Computed values

Task: estimate the HSE06 at r2SCAN's lattice result for the H-vacancy pair (Hᵢ–Vac(As)) in c-boron monoarsenide (charge +1, C3v symmetry).
Answer: bond length H-B (at the defect, 64-site cell, one k-point) 1.205 Å